[vdW-DF2] trimethylsilyl chloride on clean Rh(111), coverage 1.01 per nm², reacted: split into SiC2H6 (on Rh), CH3 (on Rh) and Cl (on Rh), 1 Si-C and 1 Si-Cl bonds opened (remark: the same calculation in r2SCAN+rVV10 missed its lab check; other products may be lower): reactive adsorption energy from the gas (negative if exothermic) = -0.48 eV
[vdW-DF2] GaMe3 adsorbed on bare Pd(111), coverage 0.95 per nm², reacted: split into GaCH3 (on Pd) and 2 × CH3 (on Pd), 2 Ga-C bonds opened (remark: the same calculation in r2SCAN+rVV10 missed its lab check): reactive adsorption energy from the gas (negative if exothermic) = -1.98 eV